Simulation summary

Rh7W [Fm-3m] / r2SCAN meta-GGA / shear modulus: 169 GPa / Young's modulus: 426 GPa
CoNi2 [Immm] / r2SCAN meta-GGA / shear modulus: 102 GPa / Young's modulus: 266 GPa
Zr8N7 [C2/m] / DFT (PBEsol) / shear modulus: 138 GPa / Young's modulus: 348 GPa
HgBaS2 [Pmc2_1] / r²SCAN+rVV10 / shear modulus: 20 GPa / Young's modulus: 51 GPa
GaSc2S [P6_3/mmc] / r²SCAN+rVV10 / shear modulus: 54 GPa / Young's modulus: 135 GPa
Ti5Ge3 [P6_3/mcm] / r2SCAN meta-GGA / shear modulus: 89 GPa / Young's modulus: 219 GPa
Hf3As2 [Pnma] / r2SCAN meta-GGA / shear modulus: 73 GPa / Young's modulus: 187 GPa
Li8As2Se [R-3m] / r²SCAN+rVV10 / shear modulus: 32 GPa / Young's modulus: 75 GPa
Y2SiSe [R-3m] / r²SCAN+rVV10 / shear modulus: 46 GPa / Young's modulus: 114 GPa
Ni12ScB6 [Cmc2_1] / r2SCAN meta-GGA / shear modulus: 90 GPa / Young's modulus: 236 GPa
Al5Ni2Ca [Immm] / r2SCAN meta-GGA / shear modulus: 57 GPa / Young's modulus: 141 GPa
BiYCaSrO6 [P-1] / r²SCAN+rVV10 / shear modulus: 69 GPa / Young's modulus: 177 GPa
BiSc(BO3)2 [R-3] / r2SCAN meta-GGA / shear modulus: 64 GPa / Young's modulus: 168 GPa
Ni2CaLiGe2 [P-3m1] / r2SCAN meta-GGA / shear modulus: 45 GPa / Young's modulus: 113 GPa
AlPtMgLi [F-43m] / r2SCAN meta-GGA / shear modulus: 54 GPa / Young's modulus: 137 GPa
MnZnSi2O6 [C2/c] / r²SCAN+U / shear modulus: 55 GPa / Young's modulus: 140 GPa
IrCo2 [P-3m1] / r2SCAN meta-GGA / shear modulus: 91 GPa / Young's modulus: 245 GPa
V2O(PO4) [I41/amd] / r2SCAN meta-GGA / shear modulus: 96 GPa / Young's modulus: 244 GPa
Ga4Co2Mn [R-3m] / r2SCAN meta-GGA / shear modulus: 69 GPa / Young's modulus: 179 GPa
HfSr4O6 [R-3c] / r2SCAN meta-GGA / shear modulus: 52 GPa / Young's modulus: 132 GPa
BaCa6O(PO4)4 [R-3m] / r2SCAN meta-GGA / shear modulus: 51 GPa / Young's modulus: 132 GPa
Pt3Si [C2/m] / r2SCAN meta-GGA / shear modulus: 63 GPa / Young's modulus: 173 GPa
V3CaO8 [P2_1/m] / r²SCAN+U / shear modulus: 46 GPa / Young's modulus: 110 GPa
In2Te [P-3m1] / r²SCAN+rVV10 / shear modulus: 18 GPa / Young's modulus: 44 GPa
MoRh7Se36Cl24 [P1] / r²SCAN+rVV10 / shear modulus: 9 GPa / Young's modulus: 23 GPa
Cu5Ca [P6/mmm] / r2SCAN meta-GGA / shear modulus: 45 GPa / Young's modulus: 117 GPa
SnPtTi6 [Pm-3] / r2SCAN meta-GGA / shear modulus: 69 GPa / Young's modulus: 178 GPa
In3LaS6 [P2_1/m] / r²SCAN+rVV10 / shear modulus: 29 GPa / Young's modulus: 78 GPa
Ag5Pt [P-3m1] / r2SCAN meta-GGA / shear modulus: 39 GPa / Young's modulus: 106 GPa
Sc4GeN3 [P63/mmc] / r2SCAN meta-GGA / shear modulus: 120 GPa / Young's modulus: 289 GPa
Ga(IO3)3 [P63] / r2SCAN meta-GGA / shear modulus: 20 GPa / Young's modulus: 52 GPa
Ni3Zr2P3 [Pnma] / r2SCAN meta-GGA / shear modulus: 97 GPa / Young's modulus: 248 GPa